tetragonal HfIn2Zn (#119); HSE; N(E) within ~0.2 eV of E_F: 0.527 states/eV per atom; average Fermi velocity: 6.409 10⁵ m/s; G_VRH: 48.07 GPa; Young's modulus (Voigt–Reuss–Hill average): 121.7 GPa; c11: 136.6 GPa; c12: 85.12 GPa
trigonal Na2YScS4 (#164); PET-OMat-S (machine-learned potential); mean atomic volume: 22.0 Å3/atom
LaIrZn (P-6m2), +2.4% uniaxial strain along [1-100]; SOGGA; N(E) within ~0.2 eV of E_F: 0.485 states/eV per atom; average Fermi velocity: 4.165 10⁵ m/s; strain energy per atom: 0.295 meV atom⁻¹; uniaxial stress (tension positive): -0.136 GPa
SrCaAu2Ga2 (P-3m1), +0.75% uniaxial strain along [1-100]; mBEEF; mean atomic volume: 23.9 Å3/atom
triclinic V2O5 (#2), ε_[100] = -1%, uniaxial; rVV10; cell length b: 6.632 Å; calculated density: 3.297 g/cm^3; longest O bond length in the first coordination shell: 2.025 Å; mean strain normal to the load axis: 0.142 %; vs measured: unstrained V2O5 (rhombic, Pmmn): density = 3.357 g/cm³ (291 K)
tetragonal Pb2SeTe (#129), (001) biaxial strain, ε = +2.4%; SOGGA (remark: without LO-TO splitting); highest Γ-point phonon frequency: 126 cm⁻¹
tetragonal Cs4RbAgO2Te (#123); r²SCAN; mean atomic volume: 38.2 Å3/atom
Pd5Ge (R32), on the lattice of Pd5Sn; GGA-PBEsol; lowest zone-centre optic mode frequency (negative when imaginary): 17.34 cm⁻¹